Calculated properties

We ran r2SCAN+D3(BJ) on AlBrI$_{2}$ in P$\bar{1}$ and found that its calculated smallest valence-to-conduction band gap at the same k-point is 3.549 eV.
When montroydite (HgO) in Pnma is calculated with LDA (VWN), the calculated smallest valence-to-conduction band gap at the same k-point is 1.453 eV.
We ran HSE on CsCdCl2Br in P4/mmm and found that its calculated smallest valence-to-conduction band gap at the same k-point is 3.045 eV, its Hill-averaged shear modulus G$_{H}$ is 14.44 GPa, its polycrystalline Young's modulus (Hill) is 37.43 GPa, its elastic constant C$_{11}$ is 54.52 GPa, its elastic constant C$_{12}$ is 21.47 GPa and its elastic constant C$_{13}$ is 17.77 GPa.
When CaS$_{2}$ in C2/c is calculated with evGW0@r2SCAN, the calculated smallest valence-to-conduction band gap at the same k-point is 3.264 eV.
When C$_{4}$H$_{6}$N$_{4}$O$_{3}$Se$_{2}$ in P$\bar{1}$ is calculated with DD-RSH-CAM, the calculated smallest valence-to-conduction band gap at the same k-point is 6.187 eV.
We ran HSEsol on SnAsO$_{4}$F in C2/m and found that its calculated smallest valence-to-conduction band gap at the same k-point is 4.168 eV.
We ran TPSSh on Al$_{7}$Sb$_{5}$As$_{2}$ in R3m ((0001) in-plane biaxial strain of +2%, no out-of-plane cell relaxation) and found that its calculated smallest valence-to-conduction band gap at the same k-point is 1.106 eV.
When RbLi2BrCl2 in Immm (+1.6% uniaxial strain along [010], other dimensions held) is calculated with N12-SX, the calculated smallest valence-to-conduction band gap at the same k-point is 6.079 eV.
We ran r²SCAN on ordered Zn$_{0.5}$Cd$_{0.5}$S$_{0.25}$Se$_{0.75}$ in P$\bar{4}$2$_{1}$m and found that its calculated smallest valence-to-conduction band gap at the same k-point is 1.433 eV.
Experimentally, unstrained CdS (wurtzite, P63mc) has a band gap of 2.42 eV (at Γ). We ran sX-LDA on wurtzite CdS in P6$_{3}$mc (sheared by +3% between the [0001] and [11$\bar{2}$0] axes) and found that its calculated smallest valence-to-conduction band gap at the same k-point is 1.720 eV.
We ran rSCAN on NaBrF$_{2}$ in R$\bar{3}$m ((0001) biaxial strain, ε = -3.6%) and found that its calculated smallest valence-to-conduction band gap at the same k-point is 1.542 eV.
When C$_{18}$Br$_{2}$F$_{10}$N$_{2}$S$_{2}$ in P2$_{1}$/c is calculated with DFT-LDA, the calculated smallest valence-to-conduction band gap at the same k-point is 2.361 eV.